DFT results

[HSE06+D3] F (Cmce): lattice parameter a = 5.186 Å, b lattice parameter = 3.556 Å, c-axis lattice parameter = 6.761 Å, crystal density = 2.024 g/cm³, mean nearest-neighbor separation = 1.389 Å, minimum distance from F to its nearest neighbors = 1.389 Å [observed: F2 (solid): density = 1.9 g/cm³]
[DFT (r2SCAN)] AlCu10In (P-62m), biaxially strained by +1% in the (0001) plane: lattice parameter a = 4.554 Å, c-axis lattice parameter = 8.444 Å, crystal density = 8.509 g/cm³, mean nearest-neighbor separation = 2.562 Å, minimum distance from Cu to its nearest neighbors = 2.534 Å, longest Cu–X distance (X = first-shell neighbor) = 2.717 Å
[DFT (r2SCAN)] Ba4Zn2PNAs2 (Pm): lattice parameter a = 7.346 Å, b lattice parameter = 4.293 Å, c-axis lattice parameter = 9.564 Å, crystal density = 5.032 g/cm³, mean nearest-neighbor separation = 2.502 Å, conventional-cell β = 106.8 degrees
[DFT (PBEsol)] Bi2O6Pb (P-31m), under 7.5 GPa pressure: lattice parameter a = 5.579 Å, c-axis lattice parameter = 4.887 Å, crystal density = 9.092 g/cm³, mean nearest-neighbor separation = 2.147 Å, average distance from the Bi site to its 6 nearest neighbors = 2.112 Å
[DFT (PBEsol)] CoNi2Sn (F-43m): lattice parameter a = 5.839 Å, crystal density = 9.842 g/cm³, mean nearest-neighbor separation = 2.528 Å
[HSE06+D3] C5H3BrN2O2 (P1), under 4 GPa pressure: lattice parameter a = 3.544 Å, b lattice parameter = 5.699 Å, c-axis lattice parameter = 6.779 Å, crystal density = 2.557 g/cm³, mean nearest-neighbor separation = 1.234 Å, average Br-site bond length (first coordination sphere) = 1.864 Å
[rVV10] C6H14Cl2N2O2Zn (P-1): lattice parameter a = 6.998 Å, b lattice parameter = 8.591 Å, c-axis lattice parameter = 10.57 Å, crystal density = 1.666 g/cm³, mean nearest-neighbor separation = 1.231 Å, minimum distance from Zn to its nearest neighbors = 2.069 Å
[DFT (r2SCAN)] Ag4SiGeS6 (Cm), at 8 GPa: lattice parameter a = 7.102 Å, b lattice parameter = 10.77 Å, c-axis lattice parameter = 5.939 Å, crystal density = 5.301 g/cm³, mean nearest-neighbor separation = 2.210 Å, minimum distance from Ag to its nearest neighbors = 2.396 Å
[r2SCAN+D3(BJ)] C8H6Se2 (P21/c), under 1.5 GPa pressure: lattice parameter a = 9.179 Å, b lattice parameter = 5.515 Å, c-axis lattice parameter = 7.518 Å, crystal density = 2.467 g/cm³, mean nearest-neighbor separation = 1.214 Å, minimum distance from C to its nearest neighbors = 1.077 Å
[DFT (r2SCAN)] Ge2HfNi2Si2Zr3 (Cm), biaxially strained by -1.5% in the (010) plane: lattice parameter a = 9.682 Å, b lattice parameter = 3.955 Å, c-axis lattice parameter = 9.452 Å, crystal density = 8.015 g/cm³, mean nearest-neighbor separation = 2.477 Å, minimum distance from Hf to its nearest neighbors = 2.736 Å
[DFT (r2SCAN)] In8P3Sb5 (Cm), Cm site ordering, fraction of unlike pairs = 54%: lattice parameter a = 14.80 Å, b lattice parameter = 4.462 Å, c-axis lattice parameter = 15.43 Å, crystal density = 5.363 g/cm³, mean nearest-neighbor separation = 2.648 Å, conventional-cell β = 100.1 degrees
[DFT (r2SCAN)] CoIr3Ni2Y6Zn3 (Imm2): lattice parameter a = 8.259 Å, b lattice parameter = 12.46 Å, c-axis lattice parameter = 5.588 Å, crystal density = 8.561 g/cm³, mean nearest-neighbor separation = 2.639 Å, minimum distance from Y to its nearest neighbors = 2.837 Å
[HSE06+D3] Lu2CCl2 (R-3m): lattice parameter a = 3.604 Å, c-axis lattice parameter = 27.63 Å, crystal density = 6.937 g/cm³, mean nearest-neighbor separation = 2.551 Å, minimum distance from Cl to its nearest neighbors = 2.703 Å, longest Cl–X distance (X = first-shell neighbor) = 2.703 Å [observed: a = 3.602, c = 27.16 Å (3R)]
[DFT (r2SCAN)] Ge2SeTe (P4/mmm): lattice parameter a = 4.106 Å, c-axis lattice parameter = 5.805 Å, crystal density = 5.968 g/cm³, mean nearest-neighbor separation = 2.903 Å
[DFT (PBEsol)] Mn3Sn2Se2 (R-3m), no spin: lattice parameter a = 5.323 Å, c-axis lattice parameter = 14.00 Å, crystal density = 8.126 g/cm³, mean nearest-neighbor separation = 2.428 Å
[DFT (r2SCAN)] Al4Rh5Tl (P4/mmm): lattice parameter a = 2.977 Å, c-axis lattice parameter = 15.96 Å, crystal density = 9.709 g/cm³, mean nearest-neighbor separation = 2.590 Å, minimum distance from Tl to its nearest neighbors = 2.941 Å, longest Tl–X distance (X = first-shell neighbor) = 2.977 Å
[DFT (PBEsol)] BiNaS2 (Fddd): lattice parameter a = 7.944 Å, b lattice parameter = 7.949 Å, c-axis lattice parameter = 11.61 Å, crystal density = 5.364 g/cm³, mean nearest-neighbor separation = 2.802 Å
[hybrid DFT (HSE06)] N-Nb2O5 (C2/m): lattice parameter a = 28.66 Å, b lattice parameter = 3.784 Å, c-axis lattice parameter = 17.66 Å, crystal density = 4.506 g/cm³, mean nearest-neighbor separation = 1.847 Å, conventional-cell β = 125.1 degrees [observed: Nb2O5 (phase not stated): density = 4.55 g/cm³]
[DFT (r2SCAN)] AsCoSc2 (Amm2), biaxially strained by -1.2% in the (010) plane: lattice parameter a = 3.838 Å, b lattice parameter = 3.644 Å, c-axis lattice parameter = 9.802 Å, crystal density = 5.421 g/cm³, mean nearest-neighbor separation = 2.569 Å, minimum distance from As to its nearest neighbors = 2.457 Å
[DFT (PBEsol)] F6GaInMn (P312): lattice parameter a = 5.436 Å, c-axis lattice parameter = 5.712 Å, crystal density = 4.015 g/cm³
[hybrid DFT (HSE06)] beta-SSn, biaxially strained by +1% in the (001) plane: lattice parameter a = 4.122 Å, b lattice parameter = 11.86 Å, c-axis lattice parameter = 4.064 Å, crystal density = 5.040 g/cm³, mean nearest-neighbor separation = 2.559 Å, minimum distance from Sn to its nearest neighbors = 2.559 Å [observed: unstrained SSn (Pnma): density = 5.08 g/cm³ (288 to 298 K)]
[r2SCAN+D3(BJ)] C6H4ClNO (P21), biaxially strained by -2% in the (100) plane: lattice parameter a = 7.355 Å, b lattice parameter = 3.662 Å, c-axis lattice parameter = 11.18 Å, crystal density = 1.613 g/cm³, mean nearest-neighbor separation = 1.200 Å, minimum distance from N to its nearest neighbors = 1.220 Å
[DFT (r2SCAN)] Pb4S3Te (Cmmm): lattice parameter a = 8.650 Å, b lattice parameter = 12.25 Å, c-axis lattice parameter = 4.331 Å, crystal density = 7.617 g/cm³, mean nearest-neighbor separation = 3.011 Å
[rev-vdW-DF2] AsFe2I (R3m), under 6 GPa pressure: lattice parameter a = 3.575 Å, c-axis lattice parameter = 19.58 Å, crystal density = 7.208 g/cm³, mean nearest-neighbor separation = 2.364 Å, minimum distance from As to its nearest neighbors = 2.308 Å, longest As–X distance (X = first-shell neighbor) = 2.397 Å